Calculated properties

Within DFT (PBEsol), Ni6CoSi7 in P4/mmm (on the lattice of Ru6CoSi7) is found to have a bulk modulus of 120 GPa.
orthorhombic CsMg3ZnBiAs2 in #25 was studied in PET-OMat-S (machine-learned potential), where its bulk modulus equals 22 GPa.
cubic TiBi in #198 was studied in PET-OMAD-S (machine-learned potential), where its bulk modulus equals 90 GPa.
tetragonal FePt2Ga in #139 was studied in PET-OMat-S (machine-learned potential), where its bulk modulus equals 154 GPa.
Within MACE-MPA-0 (machine-learned potential), monoclinic AgSn2Se3 in #15 is found to have a bulk modulus of 52 GPa.
Within hybrid DFT (HSE06), CaPdPO6 in P312 is found to have a bulk modulus of 132 GPa.
Within DFT (PBEsol), Ag7In in Pmmm (on the lattice of Ag7Al) is found to have a bulk modulus of 142 GPa.
AlO in Imm2 was studied in CHGNet 0.3.0 (machine-learned potential) (remark: doubtful: it relaxed to a cell whose proportions differ from the given one's by over 8%), where its bulk modulus equals 77 GPa.
Within PET-OMat-S (machine-learned potential), tetragonal Nb2RuMo in #123 is found to have a bulk modulus of 220 GPa.
trigonal Ga7AlTe8 in #156 was studied in rVV10, where its bulk modulus equals 26 GPa.
Within DFT (PBEsol), hexagonal Hf2CAs in #194 is found to have a bulk modulus of 181 GPa.
Within r²SCAN+rVV10, CuCoSe2 in P-4m2 (on the lattice of MnCoSe2) (remark: doubtful: it relaxed to a cell whose proportions differ from the given one's by over 8%) is found to have a bulk modulus of 14 GPa.
orthorhombic YPdMn in #51 was studied in DFT (PBEsol) (remark: not the ground state; doubtful), where its bulk modulus equals 114 GPa.
tetragonal Nb3Si2 in #127 was studied in hybrid DFT (HSE06), where its bulk modulus equals 212 GPa.
Within PET-OMat-S (machine-learned potential), rhombohedral CaHgAl4Ge2 in #166 is found to have a bulk modulus of 53 GPa.
rhombohedral MgSc2HfO6 in #146 was studied in DFT (r2SCAN), where its bulk modulus equals 177 GPa.
Within PET-OMAD-S (machine-learned potential), monoclinic Ba2Zn2Sn in #15 is found to have a bulk modulus of 33 GPa.
FeCo3Ni2 in Amm2 was studied in EAM (force field), where its bulk modulus equals 168 GPa.
Within DFT (r2SCAN), Ca2Cu2BiSb in P-4m2 is found to have a bulk modulus of 57 GPa.
Sc4CoAu2Ga in R-3m was studied in PET-OMat-S (machine-learned potential), where its bulk modulus equals 96 GPa.
Within hybrid DFT (HSE06), rhombohedral Li2SiTeO6 in #146 is found to have a bulk modulus of 94 GPa.
orthorhombic Hg2SnSiAs4 in #39 was studied in PET-OMAD-S (machine-learned potential), where its bulk modulus equals 56 GPa.
Within Stillinger-Weber (force field), orthorhombic Cd4Zn4Se7Te in #25 is found to have a bulk modulus of 60 GPa.
trigonal Mo2Ru in #164 was studied in DFT (PBEsol), where its bulk modulus equals 287 GPa.